Calculated properties

- AgAuNi2F6 [Cmcm]: PBE+U volume 13 Å³ per atom
- Bi2RuFeO6 [R3], -0.8% uniaxial strain along [0001]: CHGNet 0.3.0 (machine-learned potential) volume 13 Å³ per atom
- SnSiGe2 [Cm], ε_biax = -1% in the (100) plane: DFT-PBEsol energy relative to the unstrained cell 2.437 meV/atom, mean in-plane stress, positive in tension -1.493 GPa
- Cs2AuF4 [I4/mmm]: DFT-PBE density of states within about 0.2 eV of the Fermi level 0.364 states/eV per atom
- CuAu-ordered Ga2SbAs, under +2.25% shear between [110] and [001]: DFT-PBE energy relative to the unstrained cell 1.672 meV/atom, shear stress 0.899 GPa
- body-centered cubic elemental lithium: DFT-PBE elastic constant C44 11.53 GPa [expt.: C44 = 8.8 GPa (A2, single crystal, 298 K, adiabatic)]
- Ge4SSe2Te [Pm], under uniaxial strain of +1% in the [010] direction: GLLB-SC calculated band gap 1.1 eV
- platinum disulphide, freestanding sheet, at the lattice parameters of PtSe2: AM05 electron affinity 4.7 eV